First-principles data

DFT-PBEsol run on AlPSiS, neutral Si vacancy in a sheet, 48-atom cell finished: net spin moment of the cell = 2 μB, largest spin moment on one atom = 0.174 μB
PBEsol+SOC run on triclinic Sc₂BiSbTe₆ [P1], As substituting for Te (site 4 of 6), 1 in 18 (remark: doubtful: the moment doesn't fit the electron count, so bands are partly filled on this k-mesh) finished: net spin moment of the cell = 0.631 μB, largest spin moment on one atom = 0.131 μB, largest orbital moment on one atom, in size = 0.003 μB
DFT-r2SCAN run on HP-clinoenstatite MgSiO₃, Cr substituting for Si, 1 in 8 finished: net spin moment of the cell = 2 μB
DFT-r2SCAN run on orthorhombic InAsO₄ [Cmcm], Pb substituting for In, 1 in 8 finished: net spin moment of the cell = 0.999 μB, largest spin moment on one atom = 0.203 μB
DFT-r2SCAN run on Ba4NiO6 [R-3c], neutral Ba vacancy (6-fold site), 44-atom cell finished: net spin moment of the cell = 1.931 μB, largest spin moment on one atom = 0.205 μB
DFT-r2SCAN run on EuSeO3Cl [Pnma], Cr substituting for Se, 1 in 4 finished: net spin moment of the cell = 26 μB
DFT-PBEsol run on MgCuVO4 [Cmcm], Zr substituting for V, 1 in 4 finished: net spin moment of the cell = 1 μB, largest spin moment on one atom = 0.221 μB
MVS run on monoclinic Ba₃Si₂As₄ [C2/c], Pb substituting for As (next to 2 Si), 1 in 16 finished: net spin moment of the cell = 1.083 μB, largest spin moment on one atom = 0.314 μB
r2SCAN+rVV10 run on monoclinic potassium ruthenium bromide K₂RuBr₆ [C2/m], neutral Br vacancy (2-fold site), 36-atom cell finished: net spin moment of the cell = 7 μB, largest spin moment on one atom = 1.362 μB
DFT (LDA) run on Na3MoO3F3 [R3], neutral F vacancy, 30-atom cell finished: net spin moment of the cell = 0.945 μB, largest spin moment on one atom = 0.555 μB
DFT-PBEsol run on monoclinic beryllium lanthanum oxide Be₂La₂O₅ [C2/c], N substituting for O (site 3 of 4), 1 in 20 finished: net spin moment of the cell = 1 μB, largest spin moment on one atom = 0.467 μB
r2SCAN+D3(BJ) run on tetragonal GeS₂ [P4₂/nmc], Re substituting for Ge, 1 in 8 (remark: doubtful: the moment doesn't fit the electron count, so bands are partly filled on this k-mesh) finished: net spin moment of the cell = 0.852 μB, largest spin moment on one atom = 0.413 μB
DFT-r2SCAN run on 2H-MoTe2 [P63/mmc], La substituting for Mo, 1 in 8 finished: net spin moment of the cell = 2.993 μB, largest spin moment on one atom = 0.644 μB
EV93 run on Cu2CdGeSe2Te2 [C2], Fe substituting for Ge, 1 in 4 finished: net spin moment of the cell = 3.995 μB, largest spin moment on one atom = 3.314 μB
MS1 run on tetragonal silver copper bismuth fluoride AgCu₂BiF₈ [I-4], neutral Ag antisite on the Cu site (site 2 of 2), 24-atom cell (remark: doubtful: the run may have ended in a false, metastable or unconverged electronic or spin state) finished: net spin moment of the cell = 2.017 μB, largest spin moment on one atom = 0.771 μB
DFT-r2SCAN run on BaSi2TeO8 [C2/m], Bi substituting for Si, 1 in 6 finished: net spin moment of the cell = 1 μB, largest spin moment on one atom = 0.565 μB
SOGGA11 run on trigonal ordered WSe₀.₇₅Te₁.₂₅ [P3m1], As substituting for Te (site 3 of 5), 1 in 15 (remark: doubtful) finished: net spin moment of the cell = 0.179 μB, largest spin moment on one atom = 0.030 μB
HISS run on trigonal Sn₅Ge₅Si₂ [P3m1], Al substituting for Ge (site 1 of 5), 1 in 15 (remark: doubtful) finished: net spin moment of the cell = 0.500 μB, largest spin moment on one atom = 0.037 μB
DFT (LDA) run on rhombohedral In₆GaPAs₆ [R3m], neutral Ga antisite on the As site (site 1 of 6), 42-atom cell (remark: doubtful) finished: net spin moment of the cell = 0.242 μB, largest spin moment on one atom = 0.069 μB
HSE06+D3(BJ) run on trigonal tin niobium molybdenum sulfide SnNb₂MoS₈ [P3m1], Bi substituting for Nb (site 2 of 2), 1 in 6 (remark: doubtful) finished: net spin moment of the cell = 3.813 μB
DFT-r2SCAN run on Cu3Au-type VPt₃, Ge substituting for vanadium, 1 in 8 (remark: doubtful) finished: net spin moment of the cell = 9.439 μB
DFT-r2SCAN run on rhombohedral radium strontium bromide RaSrBr₄ [R-3m], Na substituting for Sr, 1 in 4 (remark: doubtful) finished: net spin moment of the cell = 0.500 μB, largest spin moment on one atom = 0.038 μB
WC run on monoclinic calcium gallium oxide CaGa₄O₇ [C2/c], Be substituting for Ga (site 2 of 2), 1 in 8 finished: net spin moment of the cell = 1 μB, largest spin moment on one atom = 0.117 μB
DFT-PBEsol run on rhombohedral Co₂PtNiAl₄ intermetallic [R-3m], neutral Al antisite on the Pt site, 32-atom cell (remark: doubtful) finished: net spin moment of the cell = 1.434 μB